DFT results

Task: estimate the HSE06 on r2SCAN+rVV10 geometries result for an isolated slab with 3 metal-atom layers built from bulk ferroelectric Pca21 Hf0.5Zr0.5O2 in the (001) orientation (2 H2O adsorbed per side and 1 H⁺ moved to the negative side from the positive side for every 26 Å², alternately stacked Hf and Zr planes, polar direction parallel to c) (remark: not checked against measurements; the bare film is only metastable).
Answer: H2O adsorption energy per cell relative to the bare film (negative = favorable) -7.460 eV